HSEsol predicts that a film with its surfaces parallel to the (11-20) planes of Ni2Pt7 (about 7 Å thick ({211} on the underlying cubic axes), with Ir for the outermost Pt) has an electronic density of states near the Fermi level (within about 0.2 eV) of 0.486 states/eV per atom, a spin polarization around the Fermi energy of 3.38 % and a maximum spin magnetic moment on a single atom of 1.417 μB. HSE06 hybrid DFT predicts that the (100) surface of CdHg4Se3Te2 (Imm2) (4.5 Å film) has a calculated band gap Eg of 1.84 eV. DFT (PBEsol) gives the AlBaLiF6(11-20) surface (P312, No. 149) (5.1 Å film) a surface energy σ of 0.50 J m⁻². HSE12s gives the AlRhRuSi(110) surface (F-43m, No. 216) (10.4 Å film) an electronic density of states near the Fermi level (within about 0.2 eV) of 0.316 states/eV per atom. rSCAN gives the Cd6S2Se3Te(10-10) surface (P31m, No. 157) (19.3 Å film) an ionization potential of 5.99 eV. DFT-LDA predicts that the CuCoRu2(11-20) surface (P-6m2, No. 187) (3.9 Å film) (remark: doubtful: it includes the strain energy of another functional's geometry) has a surface energy σ of 3.33 J m⁻². DFT (PBEsol) gives the VCoO4(110) surface (Cmcm, No. 63) (13.5 Å film) (remark: doubtful) an EA of 4.39 eV. HSE06 hybrid DFT gives a Br_O center (site 2 of 4) in EuRbS2O8 (C2/c, No. 15) (1 in 32) (remark: doubtful) a calculated largest eigenvalue gap in the neighborhood of the Fermi level of 2.838 eV.